Calculated properties

Ba2 Bi1 Nb1 O6 (C2/m) | LDA (remark: doubtful: it includes the strain energy of another functional's geometry) | ΔEf: -2.92 eV per atom
YSc8 (I4/mmm), (110) surface, 13.8 Å film | HSE06 (remark: doubtful: it includes the strain energy of another functional's geometry) | surface energy γ: 1.20 J/m2
W3MoSe4Te4 (P-6m2), neutral Mo-on-W antisite (next to 3 Se and 3 Te), 48-atom cell, from the pure elements | LAK (remark: doubtful: it includes the strain energy of another functional's geometry) | ΔEf: -0.63 eV
NaMgIrH6 (F-43m), neutral Na-on-Mg antisite, 36-atom cell, from the pure elements | HSE06 (remark: doubtful: it includes the strain energy of another functional's geometry) | ΔEf: 2.92 eV